## GeSi3 (P-4m2), Ag on Si's site, an ordered alloy, on the 2g site with 2 Si + 2 Ge neighbours at a mean 2.38 Å
DFT-r2SCAN results
remark: this charge state isn't settled
nearest-neighbour distance dNN of Ag (neighbour: Si), charge +1: 2.46 Å
off-center displacement of Ag (charge state +1): 0.07 Å

## diamond cubic Si, silver on a lattice site (Ag_{Si})
DFT-HSE06 results
nearest-neighbour distance dNN of Ag (neighbour: Si), charge +1: 2.42 Å
off-center displacement of Ag (charge state +1): 0.19 Å
nearest-neighbour distance dNN of Ag (neighbour: Si), charge 0: 2.40 Å
off-center displacement of Ag (charge state 0): 0.13 Å
nearest-neighbour distance dNN of Ag (neighbour: Si), charge -1: 2.38 Å
off-center displacement of Ag (charge state -1): 0.08 Å

## zincblende GeSi, silver-on-germanium substitution (Ag_{Ge})
DFT-r2SCAN results
remark: this charge state isn't settled
nearest-neighbour distance dNN of Ag (neighbour: Si), charge +1: 2.40 Å
off-center displacement of Ag (charge state +1): 0.16 Å